Calculated properties

At the r2SCAN level, Ti3Ta2NbMn6Ge5Si (Amm2) shows an E_f of -0.51 eV per atom.
At the r2SCAN level, Ba₃Y₂P₄ (P1̄, no. 2) shows a volume per atom of 32.6 A^3/atom.
According to r2SCAN, Al₂(CN₂)₃ (R3̄c, no. 167) has a ρ_calc of 2.47 g cm⁻³, an energy above the convex hull of competing phases of 70 meV atom⁻¹ and an E_coh of 5.87 eV per atom.
At the r2SCAN level, CrN₂ (P6̄m2, no. 187) shows a theoretical E_g^dir of 0.93 eV.
At the r2SCAN level, CrFeNi₂ (P4/mmm, no. 123) shows a volume per atom of 11.4 A^3/atom.
At the PBEsol level, LaCr₂Th₂N₆ (I4/mmm, no. 139) shows a largest local moment of 0.67 Bohr magnetons, a magnetisation μ_0M of 0.00 T, a magnitude of the spin polarisation of the Fermi-level density of states of 0.00 % and a magnetic energy difference ΔE = E_other − E_FM (lowest-energy other order) of -16 meV per magnetic atom.
According to r2SCAN+U, NaFeGa₄O₈ (Pm, no. 6) has an E(lowest collinear) − E(spin spiral) of 3.7 meV per magnetic atom, a spin-spiral period of 8 angstrom, an angle away from parallel or antiparallel alignment for the spiral's nearest rotating spins of 46 degrees and a twist rate of the spin spiral of 443 ° per nm.
At the r2SCAN+U level, the (100) facet of CrTc₂O₂F₇ (C2/c, no. 15) (remark: may be polar) shows an E_surf of 0.98 J/m2.